First-principles data

- ordered Cu3Ta0.5Nb0.5Te4 in #115: r²SCAN+rVV10 and r²SCAN (remark: signs depend on the cell's orientation) piezoelectric coefficient e15 -0.10 C/m², piezoelectric coefficient e31 -0.10 C/m²
- Ba4Ti11O26 in P1: DFT (r2SCAN) (remark: signs depend on the cell's orientation) piezoelectric coefficient e11 0.40 C/m², piezoelectric coefficient e12 0.26 C/m², piezoelectric coefficient e13 0.17 C/m², piezoelectric coefficient e14 -0.06 C/m², piezoelectric coefficient e15 -0.03 C/m², piezoelectric coefficient e16 -0.77 C/m²
- ordered Cd0.75Zn0.25Te in #215: r²SCAN+rVV10 and r²SCAN (remark: signs depend on the cell's orientation) piezoelectric coefficient e14 0.06 C/m²
- inverse spinel NiAl2O4 in #91: r²SCAN+U and HSE06 (remark: signs depend on the cell's orientation) piezoelectric coefficient e14 0.03 C/m²
- AgHgPS4 in #7: DFT (r2SCAN) (remark: signs depend on the cell's orientation) piezoelectric coefficient e31 0.00 C/m², piezoelectric coefficient e32 0.16 C/m², piezoelectric coefficient e33 0.03 C/m², piezoelectric coefficient e35 -0.21 C/m²
- Zn5SeS4 in P3m1: DFT (r2SCAN) (remark: signs depend on the cell's orientation) piezoelectric coefficient e15 0.09 C/m², piezoelectric coefficient e22 -0.02 C/m², piezoelectric coefficient e31 0.12 C/m², piezoelectric coefficient e33 -0.15 C/m²
- AgAlP2S6 in #43: DFT (r2SCAN) (remark: signs depend on the cell's orientation) piezoelectric coefficient e15 -0.05 C/m², piezoelectric coefficient e24 0.14 C/m², piezoelectric coefficient e31 0.03 C/m², piezoelectric coefficient e32 0.20 C/m², piezoelectric coefficient e33 0.10 C/m²
- Ca2Ga2SiO6(OH)2 in #121: DFT (r2SCAN) (remark: signs depend on the cell's orientation) piezoelectric coefficient e14 -0.21 C/m², piezoelectric coefficient e36 -0.09 C/m²
- YInTeO6 in #149: DFT (r2SCAN) (remark: signs depend on the cell's orientation) piezoelectric coefficient e14 -0.12 C/m², piezoelectric coefficient e22 0.23 C/m²
- SnGeSiO6 in #149: DFT (r2SCAN) (remark: signs depend on the cell's orientation) piezoelectric coefficient e14 0.09 C/m², piezoelectric coefficient e22 0.13 C/m²
- Ti3O3N2 in #8: DFT (r2SCAN) (remark: signs depend on the cell's orientation) piezoelectric coefficient e31 0.51 C/m², piezoelectric coefficient e32 0.91 C/m², piezoelectric coefficient e33 1.13 C/m², piezoelectric coefficient e35 0.39 C/m²
- RbCd(NO2)3 in #146: DFT (r2SCAN) (remark: signs depend on the cell's orientation) piezoelectric coefficient e11 0.16 C/m², piezoelectric coefficient e14 0.02 C/m², piezoelectric coefficient e15 -0.06 C/m², piezoelectric coefficient e22 0.03 C/m², piezoelectric coefficient e31 -0.05 C/m², piezoelectric coefficient e33 -0.01 C/m²
- Sr2TaN3 in #36: DFT (r2SCAN) (remark: signs depend on the cell's orientation) piezoelectric coefficient e15 0.20 C/m², piezoelectric coefficient e24 0.12 C/m², piezoelectric coefficient e31 0.44 C/m², piezoelectric coefficient e32 0.50 C/m², piezoelectric coefficient e33 -1.06 C/m²
- Na2Mn2O3 in #96: r²SCAN+U and HSE06 (remark: signs depend on the cell's orientation) piezoelectric coefficient e14 0.01 C/m²
- Ba2Nb2O7 in #36: DFT (r2SCAN) (remark: signs depend on the cell's orientation) piezoelectric coefficient e15 -5.48 C/m², piezoelectric coefficient e24 -0.68 C/m², piezoelectric coefficient e31 -0.23 C/m², piezoelectric coefficient e32 -1.39 C/m², piezoelectric coefficient e33 -3.89 C/m²
- Al9Si2O16(BO3) in #8: DFT (r2SCAN) (remark: signs depend on the cell's orientation) piezoelectric coefficient e31 -0.47 C/m², piezoelectric coefficient e32 0.22 C/m², piezoelectric coefficient e33 -0.14 C/m², piezoelectric coefficient e35 -0.17 C/m²